Calculated properties

With r²SCAN, we obtain for CoC2N4H2 (Pnnm, no. 58) an RMS atomic displacement (Co, a axis, 298 K) of 0.111 angstrom, an RMS atomic displacement (Co, b axis, 298 K) of 0.089 angstrom, an rms displacement of Co along c at 298 K of 0.117 angstrom, an RMS atomic displacement (C, a axis, 298 K) of 0.113 angstrom, an RMS atomic displacement (C, b axis, 298 K) of 0.097 angstrom and an rms displacement of C along c at 298 K of 0.117 angstrom.
Calculations on FeTeS (Pmn21, no. 31) with r²SCAN yield an RMS atomic displacement (S, a axis, 298 K) of 0.069 angstrom, an RMS atomic displacement (S, b axis, 298 K) of 0.061 angstrom and an rms displacement of S along c at 298 K of 0.064 angstrom.
With r²SCAN+U, we obtain for NaVO2 (C2/m, no. 12) an RMS atomic displacement (O, a axis, 298 K) of 0.072 angstrom, an RMS atomic displacement (O, b axis, 298 K) of 0.067 angstrom and an rms displacement of O along c at 298 K of 0.073 angstrom.
Calculations on orthorhombic Cu3Ge with r²SCAN yield an RMS atomic displacement (Cu, a axis, 298 K) of 0.091 angstrom, an RMS atomic displacement (Cu, b axis, 298 K) of 0.097 angstrom, an rms displacement of Cu along c at 298 K of 0.095 angstrom, an RMS atomic displacement (Ge, a axis, 298 K) of 0.077 angstrom, an RMS atomic displacement (Ge, b axis, 298 K) of 0.082 angstrom and an rms displacement of Ge along c at 298 K of 0.087 angstrom.
Calculations on Zn2TeSe (P-4m2, no. 115) with r²SCAN+rVV10 yield an rms displacement of Zn along c at 298 K of 0.119 angstrom, a u_rms of Zn perpendicular to c at 298 K of 0.120 angstrom, an rms displacement of Te along c at 298 K of 0.101 angstrom, a u_rms of Te perpendicular to c at 298 K of 0.102 angstrom, an rms displacement of Se along c at 298 K of 0.103 angstrom and a u_rms of Se perpendicular to c at 298 K of 0.101 angstrom.
Calculations on La3Nb2N6 (I4/mmm) with r²SCAN yield an rms displacement of La along c at 298 K of 0.069 angstrom, a u_rms of La perpendicular to c at 298 K of 0.076 angstrom, an rms displacement of Nb along c at 298 K of 0.061 angstrom, a u_rms of Nb perpendicular to c at 298 K of 0.055 angstrom, an rms displacement of N along c at 298 K of 0.093 angstrom and a u_rms of N perpendicular to c at 298 K of 0.100 angstrom.
With r²SCAN+rVV10, we obtain for AgIn5Se8 (P-42m, no. 111) an rms displacement of Ag along c at 298 K of 0.198 angstrom, a u_rms of Ag perpendicular to c at 298 K of 0.186 angstrom, an rms displacement of In along c at 298 K of 0.129 angstrom, a u_rms of In perpendicular to c at 298 K of 0.121 angstrom, an rms displacement of Se along c at 298 K of 0.122 angstrom and a u_rms of Se perpendicular to c at 298 K of 0.127 angstrom.
Calculations on LiInMo2O8 (C2/c, no. 15) with r²SCAN yield an RMS atomic displacement (Li, a axis, 298 K) of 0.130 angstrom, an RMS atomic displacement (Li, b axis, 298 K) of 0.153 angstrom, an rms displacement of Li along c at 298 K of 0.122 angstrom, an RMS atomic displacement (In, a axis, 298 K) of 0.067 angstrom, an RMS atomic displacement (In, b axis, 298 K) of 0.073 angstrom and an rms displacement of In along c at 298 K of 0.072 angstrom.
With r²SCAN, we obtain for AgCuPtO4 (C2/m, no. 12) an RMS atomic displacement (Ag, a axis, 298 K) of 0.090 angstrom, an RMS atomic displacement (Ag, b axis, 298 K) of 0.093 angstrom, an rms displacement of Ag along c at 298 K of 0.096 angstrom, an RMS atomic displacement (Cu, a axis, 298 K) of 0.077 angstrom, an RMS atomic displacement (Cu, b axis, 298 K) of 0.072 angstrom and an rms displacement of Cu along c at 298 K of 0.075 angstrom.
With r²SCAN, we obtain for Ag2CdGeS4 (Pna21, no. 33) an RMS atomic displacement (Ge, a axis, 298 K) of 0.106 angstrom, an RMS atomic displacement (Ge, b axis, 298 K) of 0.108 angstrom, an rms displacement of Ge along c at 298 K of 0.105 angstrom, an RMS atomic displacement (S, a axis, 298 K) of 0.135 angstrom, an RMS atomic displacement (S, b axis, 298 K) of 0.128 angstrom and an rms displacement of S along c at 298 K of 0.126 angstrom.
With r²SCAN, we obtain for YVS3 (Pnma, no. 62) an RMS atomic displacement (S, a axis, 298 K) of 0.084 angstrom, an RMS atomic displacement (S, b axis, 298 K) of 0.087 angstrom and an rms displacement of S along c at 298 K of 0.088 angstrom.
Calculations on orthorhombic MgAlB14 with r²SCAN yield an RMS atomic displacement (B, a axis, 298 K) of 0.057 angstrom, an RMS atomic displacement (B, b axis, 298 K) of 0.059 angstrom and an rms displacement of B along c at 298 K of 0.058 angstrom.
With r²SCAN, we obtain for MgZnTi2O6 (R3, no. 146) an rms displacement of Mg along c at 298 K of 0.073 angstrom, a u_rms of Mg perpendicular to c at 298 K of 0.073 angstrom, an rms displacement of Zn along c at 298 K of 0.087 angstrom, a u_rms of Zn perpendicular to c at 298 K of 0.075 angstrom, an rms displacement of Ti along c at 298 K of 0.064 angstrom and a u_rms of Ti perpendicular to c at 298 K of 0.064 angstrom.
With r²SCAN, we obtain for SrMg2WN4 (Pmn21) an RMS atomic displacement (W, a axis, 298 K) of 0.057 angstrom, an RMS atomic displacement (W, b axis, 298 K) of 0.064 angstrom, an rms displacement of W along c at 298 K of 0.062 angstrom, an RMS atomic displacement (N, a axis, 298 K) of 0.080 angstrom, an RMS atomic displacement (N, b axis, 298 K) of 0.088 angstrom and an rms displacement of N along c at 298 K of 0.085 angstrom.
With r²SCAN, we obtain for Ba3DyRu2O9 (P63/mmc) an rms displacement of Ba along c at 298 K of 0.101 angstrom, a u_rms of Ba perpendicular to c at 298 K of 0.088 angstrom, an rms displacement of Dy along c at 298 K of 0.058 angstrom, a u_rms of Dy perpendicular to c at 298 K of 0.062 angstrom, an rms displacement of Ru along c at 298 K of 0.057 angstrom and a u_rms of Ru perpendicular to c at 298 K of 0.058 angstrom.
Calculations on SrLaAuTe3 (Pnma, no. 62) with r²SCAN+rVV10 yield an RMS atomic displacement (Sr, a axis, 298 K) of 0.143 angstrom, an RMS atomic displacement (Sr, b axis, 298 K) of 0.111 angstrom, an rms displacement of Sr along c at 298 K of 0.138 angstrom, an RMS atomic displacement (La, a axis, 298 K) of 0.107 angstrom, an RMS atomic displacement (La, b axis, 298 K) of 0.099 angstrom and an rms displacement of La along c at 298 K of 0.111 angstrom.
With r²SCAN+rVV10, we obtain for BaCaMgSb2 (Cmc21) an RMS atomic displacement (Ba, a axis, 298 K) of 0.108 angstrom, an RMS atomic displacement (Ba, b axis, 298 K) of 0.101 angstrom, an rms displacement of Ba along c at 298 K of 0.132 angstrom, an RMS atomic displacement (Ca, a axis, 298 K) of 0.105 angstrom, an RMS atomic displacement (Ca, b axis, 298 K) of 0.121 angstrom and an rms displacement of Ca along c at 298 K of 0.099 angstrom.
Calculations on Sr2AuF6 (Cmce, no. 64) with r²SCAN yield an RMS atomic displacement (Sr, a axis, 298 K) of 0.091 angstrom, an RMS atomic displacement (Sr, b axis, 298 K) of 0.087 angstrom, an rms displacement of Sr along c at 298 K of 0.087 angstrom, an RMS atomic displacement (Au, a axis, 298 K) of 0.079 angstrom, an RMS atomic displacement (Au, b axis, 298 K) of 0.097 angstrom and an rms displacement of Au along c at 298 K of 0.097 angstrom.
Calculations on CsSnS3 (P-1, no. 2) with r²SCAN+rVV10 yield an RMS atomic displacement (Cs, a axis, 298 K) of 0.156 angstrom, an RMS atomic displacement (Cs, b axis, 298 K) of 0.193 angstrom, an rms displacement of Cs along c at 298 K of 0.200 angstrom, an RMS atomic displacement (Sn, a axis, 298 K) of 0.103 angstrom, an RMS atomic displacement (Sn, b axis, 298 K) of 0.175 angstrom and an rms displacement of Sn along c at 298 K of 0.123 angstrom.
Calculations on Ti5Se4 (I4/m) with r²SCAN yield an rms displacement of Ti along c at 298 K of 0.081 angstrom, a u_rms of Ti perpendicular to c at 298 K of 0.077 angstrom, an rms displacement of Se along c at 298 K of 0.075 angstrom and a u_rms of Se perpendicular to c at 298 K of 0.079 angstrom.
Calculations on SrAgO2 (C2/m, no. 12) with r²SCAN yield an RMS atomic displacement (Ag, a axis, 298 K) of 0.087 angstrom, an RMS atomic displacement (Ag, b axis, 298 K) of 0.092 angstrom, an rms displacement of Ag along c at 298 K of 0.115 angstrom, an RMS atomic displacement (Sr, a axis, 298 K) of 0.083 angstrom, an RMS atomic displacement (Sr, b axis, 298 K) of 0.098 angstrom and an rms displacement of Sr along c at 298 K of 0.087 angstrom.
With r²SCAN+rVV10, we obtain for La2OSe2 (Pnma, no. 62) an RMS atomic displacement (La, a axis, 298 K) of 0.098 angstrom, an RMS atomic displacement (La, b axis, 298 K) of 0.084 angstrom, an rms displacement of La along c at 298 K of 0.087 angstrom, an RMS atomic displacement (O, a axis, 298 K) of 0.092 angstrom, an RMS atomic displacement (O, b axis, 298 K) of 0.090 angstrom and an rms displacement of O along c at 298 K of 0.092 angstrom.
Calculations on Cs2RbAs2Cl9 (P-3m1, no. 164) with r²SCAN+rVV10 yield an rms displacement of Cs along c at 298 K of 0.156 angstrom, a u_rms of Cs perpendicular to c at 298 K of 0.162 angstrom, an rms displacement of Rb along c at 298 K of 0.225 angstrom, a u_rms of Rb perpendicular to c at 298 K of 0.208 angstrom, an rms displacement of As along c at 298 K of 0.125 angstrom and a u_rms of As perpendicular to c at 298 K of 0.131 angstrom.
With r²SCAN+U+rVV10, we obtain for MoO2 (R3m) an rms displacement of Mo along c at 298 K of 0.072 angstrom, a u_rms of Mo perpendicular to c at 298 K of 0.045 angstrom, an rms displacement of O along c at 298 K of 0.076 angstrom and a u_rms of O perpendicular to c at 298 K of 0.067 angstrom.
With r²SCAN+U, we obtain for Sr4MnF10 (I4/m, no. 87) an rms displacement of Sr along c at 298 K of 0.087 angstrom, a u_rms of Sr perpendicular to c at 298 K of 0.085 angstrom, an rms displacement of Mn along c at 298 K of 0.100 angstrom, a u_rms of Mn perpendicular to c at 298 K of 0.101 angstrom, an rms displacement of F along c at 298 K of 0.120 angstrom and a u_rms of F perpendicular to c at 298 K of 0.117 angstrom.
With r²SCAN, we obtain for BaRu6O12 (P4/n) an rms displacement of Ba along c at 298 K of 0.112 angstrom, a u_rms of Ba perpendicular to c at 298 K of 0.100 angstrom, an rms displacement of Ru along c at 298 K of 0.050 angstrom, a u_rms of Ru perpendicular to c at 298 K of 0.063 angstrom, an rms displacement of O along c at 298 K of 0.067 angstrom and a u_rms of O perpendicular to c at 298 K of 0.077 angstrom.
With r²SCAN, we obtain for Al2TeO6 (P42/mnm) an rms displacement of Al along c at 298 K of 0.050 angstrom, a u_rms of Al perpendicular to c at 298 K of 0.058 angstrom, an rms displacement of Te along c at 298 K of 0.040 angstrom, a u_rms of Te perpendicular to c at 298 K of 0.045 angstrom, an rms displacement of O along c at 298 K of 0.056 angstrom and a u_rms of O perpendicular to c at 298 K of 0.065 angstrom.
With r²SCAN, we obtain for NaSrP3O9 (P-1, no. 2) an RMS atomic displacement (Na, a axis, 298 K) of 0.102 angstrom, an RMS atomic displacement (Na, b axis, 298 K) of 0.159 angstrom, an rms displacement of Na along c at 298 K of 0.115 angstrom, an RMS atomic displacement (Sr, a axis, 298 K) of 0.084 angstrom, an RMS atomic displacement (Sr, b axis, 298 K) of 0.085 angstrom and an rms displacement of Sr along c at 298 K of 0.098 angstrom.
With r²SCAN+U, we obtain for LiCoF4 (P21/c, no. 14) an RMS atomic displacement (Li, a axis, 298 K) of 0.128 angstrom, an RMS atomic displacement (Li, b axis, 298 K) of 0.141 angstrom, an rms displacement of Li along c at 298 K of 0.139 angstrom, an RMS atomic displacement (Co, a axis, 298 K) of 0.082 angstrom, an RMS atomic displacement (Co, b axis, 298 K) of 0.078 angstrom and an rms displacement of Co along c at 298 K of 0.073 angstrom.
Calculations on BiAlTeO6 (P-31c) with r²SCAN yield an rms displacement of O along c at 298 K of 0.084 angstrom and a u_rms of O perpendicular to c at 298 K of 0.076 angstrom.
With r²SCAN, we obtain for Li2SrSnS4 (I-42m) an rms displacement of Li along c at 298 K of 0.175 angstrom, a u_rms of Li perpendicular to c at 298 K of 0.132 angstrom, an rms displacement of Sr along c at 298 K of 0.119 angstrom, a u_rms of Sr perpendicular to c at 298 K of 0.113 angstrom, an rms displacement of Sn along c at 298 K of 0.101 angstrom and a u_rms of Sn perpendicular to c at 298 K of 0.093 angstrom.
Calculations on Bi4SnTe7 (P-3m1, no. 164) with r²SCAN+rVV10 yield an rms displacement of Bi along c at 298 K of 0.132 angstrom, a u_rms of Bi perpendicular to c at 298 K of 0.112 angstrom, an rms displacement of Sn along c at 298 K of 0.130 angstrom, a u_rms of Sn perpendicular to c at 298 K of 0.115 angstrom, an rms displacement of Te along c at 298 K of 0.114 angstrom and a u_rms of Te perpendicular to c at 298 K of 0.102 angstrom.